Computed values

Q: What does r2SCAN give for V_O with added N near the a-HfO₂/a-InGa₃Zn₂O₈ interface (2.0 Å into the a-HfO₂ from interface 1) (remark: one site in one model; a metastable level in HSE06; includes a wider rearrangement of the stack; the same calculation in HSE06 missed its lab check)?
A: The transition level above valence band of amorphous InGa3Zn2O8 (+2/+1) is 1.33 eV.

Task: estimate the HSE06 result for V_O with added N near the a-Al₂O₃/a-InGa₃Zn₂O₈ interface (0.3 Å into the a-InGa₃Zn₂O₈ from interface 1) (remark: one site in one model; a metastable level; the glass itself may hold the carrier; this method missed its lab check).
Answer: transition level above valence band of amorphous InGa3Zn2O8 (+1/0) 2.17 eV